First-principles data

Q: What does HSE06 give for MnTcO3 [R3c]?
A: The magnetic moment per atom is 0.00 Bohr magnetons per atom.

Task: estimate the r2SCAN result for NiB3 [Pnma].
Answer: magnetic moment per atom 0.00 Bohr magnetons per atom

Q: What does r²SCAN+rVV10 give for NiP2Se7 [P-1]?
A: The magnetic moment per atom is 0.00 Bohr magnetons per atom.

Q: What does r²SCAN+rVV10 give for Cs4Pt(N3)2 [I-42d]?
A: The magnetic moment per atom is 0.00 Bohr magnetons per atom.

Q: What does r2SCAN give for Fe6Pd2N [Fm-3m]?
A: The magnetic moment per atom is 1.99 Bohr magnetons per atom.

Q: What does r2SCAN give for Nb2MoZn6 [P63/mmc]?
A: The magnetic moment per atom is 0.00 Bohr magnetons per atom.

Q: What does r²SCAN+U give for Ni2SiO5 [C2/m]?
A: The magnetic moment per atom is 0.06 Bohr magnetons per atom.

Q: What does r2SCAN give for Zn4SiN4 [Pbca]?
A: The magnetic moment per atom is 0.00 Bohr magnetons per atom.

Task: estimate the r2SCAN result for CaNF [C2/m].
Answer: magnetic moment per atom 0.00 Bohr magnetons per atom

Task: estimate the r2SCAN result for AlNbO3 [R-3] (remark: the magnetic order is undecided).
Answer: magnetic moment per atom 0.00 Bohr magnetons per atom

Q: What does r2SCAN give for Co3ZnGa3 [Pmmm]?
A: The magnetic moment per atom is 0.00 Bohr magnetons per atom.

Task: estimate the r2SCAN result for Ba2Sr5Ta4V2O21 [R32] (remark: the magnetic order is undecided).
Answer: magnetic moment per atom 0.06 Bohr magnetons per atom